Calculated properties

| formula | space group | system | theory | remark | result |
|---|---|---|---|---|---|
| alpha-quartz SiO2 | P3221 | Ga on Si's site next to P on Si's site, charge -1, spin 1/2, about C1 symmetry, nucleus: O with 1 Si at 1.61 Å and 1 P at 1.70 Å, 1.7 Å from the atom with the most spin | HSE06 hybrid DFT | this charge is never the stable one | a$_{iso}$(¹⁷O) -157 MHz; ¹⁷O dipolar hyperfine coupling T (A∥ = a$_{iso}$ + 2T) -27.6 MHz; C$_{Q}$(¹⁷O) -5.88 MHz; η$_{Q}$ 0.60; site spin magnetisation (Voronoi-cell integration) 0.174 electrons; N$_{s}$↑ − N$_{s}$↓ in the atom's PAW sphere 0.018 electrons |
| monoclinic HfO2 | P21/c | La on Hf's site, charge +1, spin 1, about C1 symmetry, nucleus: O with 3 Hf at 2.08 to 2.25 Å and 1 O at 2.29 Å, 2.29 Å from the atom with the most spin | HSE06 hybrid DFT | a lower, rearranged state exists | a$_{iso}$(¹⁷O) -27.1 MHz; ¹⁷O dipolar hyperfine coupling T (A∥ = a$_{iso}$ + 2T) -34.1 MHz; C$_{Q}$(¹⁷O) -6.97 MHz; η$_{Q}$ 0.24; site spin magnetisation (Voronoi-cell integration) 0.425 electrons; N$_{s}$↑ − N$_{s}$↓ in the atom's PAW sphere 0.010 electrons |
| θ-Al$_{2}$O$_{3}$ | C2/m, no. 12 | Al vacancy defect, charge +2, spin 3/2, on the Al site with 4 O at a mean 1.77 Å, about C1 symmetry, nucleus: O with 1 O at 1.32 Å and 2 Al at 1.92 to 2.10 Å, 5.35 Å from the atom with the most spin | r2SCAN on HSE06 geometries | a lower, rearranged state exists; the state is in doubt; the ground state is unsure; in a test radical the isotropic part was over 25% off the all-electron value | a$_{iso}$(¹⁷O) -15.0 MHz; ¹⁷O dipolar hyperfine coupling T (A∥ = a$_{iso}$ + 2T) -18.6 MHz |
| monoclinic InGaZnO$_{4}$ | P2/m, no. 10 | Ga-site Tc, Ga and Zn ordered in rows, charge +3, spin 1/2, about Cs symmetry, nucleus: O with 1 Tc at 1.76 Å, 1 Ga at 2.09 Å and 1 Zn at 2.23 Å, 1.76 Å from the atom with the most spin, mean of 2 alike | HSE06 hybrid DFT | - | a$_{iso}$(¹⁷O) -1.97 MHz; ¹⁷O dipolar hyperfine coupling T (A∥ = a$_{iso}$ + 2T) -7.11 MHz; C$_{Q}$(¹⁷O) -3.27 MHz; η$_{Q}$ 0.84; site spin magnetisation (Voronoi-cell integration) 0.022 electrons; p-projected spin magnetization within the atom's PAW sphere 0.009 electrons |